Relaxed structures from a DFT study of the aqueous equilibrium [InBr(H2O)5]²⁺ + Br⁻ ⇌ [InBr2(H2O)4]⁺ + H2O

They can include metastable forms and fragments. Learned potentials proposed many of the starting structures.

A dissolved species (2 Br, 8 H, 1 In and 4 O atoms, charge +1, singlet), relaxed in B3LYP-D4 in a continuum of water:
15
pbc="F F F"
In 0.104 0.663 -0.451
Br 1.537 0.902 -2.58
Br -0.934 2.996 -0.105
O -0.989 -0.06 1.419
O 0.748 -1.529 -0.337
O -1.69 -0.176 -1.586
O 1.823 1.058 0.988
H 1.536 1.132 1.915
H 0.949 -1.843 0.563
H -2.489 -0.261 -1.036
H -1.383 -0.946 1.334
H -1.712 0.518 1.718
H 2.506 0.364 0.983
H 1.528 -1.754 -0.873
H -1.534 -1.065 -1.952

A dissolved species (2 Br, 10 H, 1 In and 5 O atoms, charge +1, singlet), relaxed in B3LYP-D4 in a continuum of water:
18
pbc="F F F"
In -0.037 -0.013 -0.061
Br -0.098 -0.334 2.488
Br 0.119 0.31 -2.6
O -0.265 -2.375 -0.422
O 2.17 -0.92 -0.094
O -1.304 1.989 0.147
O -2.336 -0.544 -0.227
O 1.587 1.747 0.256
H -0.311 -2.907 0.39
H 0.46 -2.767 -0.938
H 2.307 -1.688 0.486
H 2.788 -0.239 0.221
H -2.06 2.055 -0.46
H -0.78 2.793 -0.007
H -2.459 -1.505 -0.31
H -2.888 -0.273 0.526
H 1.636 2.402 -0.462
H 1.471 2.268 1.068

A dissolved species (2 Br, 6 H, 1 In and 3 O atoms, charge +1, singlet), relaxed in B3LYP-D4 in a continuum of water:
12
pbc="F F F"
In -0.334 -0.394 0.527
Br 1.239 -0.861 2.441
Br -2.742 -1.097 0.324
O -0.857 1.682 1.337
O 0.426 -2.164 -0.709
O 0.436 0.769 -1.179
H -1.44 2.211 0.764
H -0.094 2.255 1.529
H 0.076 -2.212 -1.616
H 1.394 -2.218 -0.804
H 0.718 1.675 -0.96
H 1.179 0.354 -1.653

A dissolved species (2 Br, 8 H, 1 In and 4 O atoms, charge +1, singlet), relaxed in B3LYP-D4 in a continuum of water:
15
pbc="F F F"
In -0.39 0.335 0.62
Br -1.563 2.629 0.708
Br -0.764 -0.663 2.966
O 0.767 -1.55 0.045
O -2.194 -0.714 -0.297
O 1.674 1.142 1.148
O 0.196 0.738 -1.55
H 2.062 1.714 0.462
H 0.6 -1.869 -0.86
H -2.399 -0.426 -1.204
H 0.007 1.639 -1.865
H 0.627 -2.319 0.623
H 1.136 0.583 -1.748
H 2.332 0.441 1.302
H -2.091 -1.681 -0.351

A dissolved species with 12 outer waters (2 Br, 32 H, 1 In and 16 O atoms, charge +1, singlet), relaxed in B3LYP-D4 in a continuum of water:
51
pbc="F F F"
In 1.562 0.811 -0.025
Br 3.573 1.147 -1.68
Br 1.109 3.321 0.651
O -0.158 0.16 1.313
O 1.671 -1.428 -0.296
O 0.086 0.937 -1.681
O 2.904 0.546 1.739
H 2.607 1.041 2.557
H 0.767 -1.837 -0.286
H -0.867 1.083 -1.414
H -0.572 -0.674 0.961
H -0.887 0.841 1.37
H 2.985 -0.412 1.993
H 2.166 -1.767 -1.103
H 0.071 0.208 -2.352
O -2.474 -1.369 -1.911
H -2.614 -0.446 -1.599
H -1.777 -1.279 -2.599
O -0.891 -2.121 0.101
H -1.536 -1.93 -0.639
H -1.195 -2.925 0.548
O 1.326 -3.037 -4.304
H 0.952 -3.92 -4.154
H 1.624 -3.041 -5.228
O -0.298 -0.92 -3.61
H -0.507 -0.46 -4.437
H 0.272 -1.682 -3.868
O -2.52 1.425 4.172
H -2.486 2.157 4.806
H -1.667 0.942 4.287
O -0.081 0.127 4.099
H 0.074 -0.729 4.527
H -0.051 -0.044 3.129
O -3.632 3.216 -2.591
H -3.247 4.093 -2.434
H -4.581 3.334 -2.427
O -2.032 2.056 1.584
H -1.472 2.85 1.565
H -2.288 1.923 2.535
O 2.038 1.873 3.893
H 1.261 1.299 4.1
H 1.655 2.683 3.519
O 3.012 -2.13 2.038
H 2.411 -2.495 2.706
H 2.491 -2.117 1.204
O -2.483 1.267 -1.035
H -2.499 1.55 -0.096
H -2.914 1.986 -1.556
O 3.107 -2.228 -2.351
H 2.529 -2.517 -3.095
H 3.474 -1.369 -2.624
